- gallium sulfide GaS (space group R-3m, No. 166), 2D sheet, 1 layer: PBE+D3(BJ) cleavage energy 0.29 J/m2